* LiRaAgAs2 in I-4m2: MS-B86bl (remark: doubtful: the average over energy may be far from the value at the Fermi level itself, and can even change the other way) density of electronic states g(E) within roughly 0.4 eV on either side of the Fermi level 0.213 states/eV per atom
* rocksalt CdSe, point defect Re_Cd, 1 in 16: PBEsol (remark: doubtful: the moment doesn't fit the electron count, so bands are partly filled on this k-mesh) density of electronic states g(E) within roughly 0.4 eV on either side of the Fermi level 0.201 states/eV per atom, spin polarization around the Fermi energy -37.13 %, total magnetic moment per cell 2.436 Bohr magnetons, maximum local spin moment 1.544 Bohr magnetons
* Fe2SN3 in Pm: MS1 density of electronic states g(E) within roughly 0.4 eV on either side of the Fermi level 0.284 states/eV per atom, spin polarization around the Fermi energy 20.10 %, maximum local spin moment 0.673 Bohr magnetons
* TiTa3V8 in P3m1, neutral vanadium on the Ta site (next to 3 Ta, 1 Ti and 12 V), 36-atom cell: r²SCAN density of electronic states g(E) within roughly 0.4 eV on either side of the Fermi level 1.242 states/eV per atom
* 1T-NbSe2 in P-3m1: rVV10 density of electronic states g(E) within roughly 0.4 eV on either side of the Fermi level 0.572 states/eV per atom
* Mg4IrPtSn2 in P-6m2: WC density of electronic states g(E) within roughly 0.4 eV on either side of the Fermi level 0.219 states/eV per atom
* MnFePd2Ni4 in Pm: r²SCAN density of electronic states g(E) within roughly 0.4 eV on either side of the Fermi level 0.518 states/eV per atom, spin polarization around the Fermi energy -46.99 %, maximum local spin moment 3.911 Bohr magnetons
* SrPdAgGe2 in I-4m2, point defect Zn_Pd, 1 in 5: PBEsol density of electronic states g(E) within roughly 0.4 eV on either side of the Fermi level 0.406 states/eV per atom
* D03 Fe3Ga, point defect W_Fe (next to 4 Fe and 4 Ga), 1 in 24: PBEsol density of electronic states g(E) within roughly 0.4 eV on either side of the Fermi level 0.969 states/eV per atom, spin polarization around the Fermi energy -22.59 %, total magnetic moment per cell 44.37 Bohr magnetons, maximum local spin moment 2.414 Bohr magnetons
* W2Mo4C5Si in P3m1, Sb substituting for Si, 1 in 4: rVV10 density of electronic states g(E) within roughly 0.4 eV on either side of the Fermi level 0.378 states/eV per atom
* SnSi3C2Ge2 in Pm: LDA density of electronic states g(E) within roughly 0.4 eV on either side of the Fermi level 0.079 states/eV per atom
* TiCo2P2 in P-3m1, Fe substituting for Co, 8.33% Fe: LAK density of electronic states g(E) within roughly 0.4 eV on either side of the Fermi level 0.685 states/eV per atom
* SrCu2O3 in Cmmm, Sc substituting for Sr, 1 in 9: SOGGA density of electronic states g(E) within roughly 0.4 eV on either side of the Fermi level 0.319 states/eV per atom
* Zr3Nb3C2N4 in P4mm: HSEsol density of electronic states g(E) within roughly 0.4 eV on either side of the Fermi level 0.293 states/eV per atom
* L12 Pt3Al, point defect Ge_Pt, 1 in 24: PBEsol density of electronic states g(E) within roughly 0.4 eV on either side of the Fermi level 0.413 states/eV per atom
* SrMg4Y3 in P4/mmm, point defect Ag_Mg, 1 in 16: r²SCAN+SOC density of electronic states g(E) within roughly 0.4 eV on either side of the Fermi level 0.902 states/eV per atom
* NbMo4SSe9, point defect Mo_Se^{0} (site 2 of 5) in a sheet, 30-atom cell: PBEsol density of electronic states g(E) within roughly 0.4 eV on either side of the Fermi level 0.135 states/eV per atom
* Ba4RhAu in P4/mmm: r²SCAN-L density of electronic states g(E) within roughly 0.4 eV on either side of the Fermi level 0.691 states/eV per atom
* PdIn6 in P4/mmm, point defect In_Pd^{0}, 28-atom cell: r²SCAN+D3(BJ)-ATM+SOC density of electronic states g(E) within roughly 0.4 eV on either side of the Fermi level 0.430 states/eV per atom
* SrNbIr2Al in I-4m2, point defect Al_Nb^{0}, 25-atom cell: BLYP density of electronic states g(E) within roughly 0.4 eV on either side of the Fermi level 0.676 states/eV per atom
* Ca2Pt4ZnSn3 in C222: LDA density of electronic states g(E) within roughly 0.4 eV on either side of the Fermi level 0.505 states/eV per atom
* Ni2Cu4Al in R3m, Cd substituting for Cu (site 2 of 4), 25% Cd: PBEsol density of electronic states g(E) within roughly 0.4 eV on either side of the Fermi level 0.742 states/eV per atom, spin polarization around the Fermi energy -8.09 %, total magnetic moment per cell 0.163 Bohr magnetons, maximum local spin moment 0.158 Bohr magnetons
* delta′-NbN: rMGGAC density of electronic states g(E) within roughly 0.4 eV on either side of the Fermi level 0.177 states/eV per atom
* Mo2Cr3Fe in R-3m: HSE12s density of electronic states g(E) within roughly 0.4 eV on either side of the Fermi level 0.629 states/eV per atom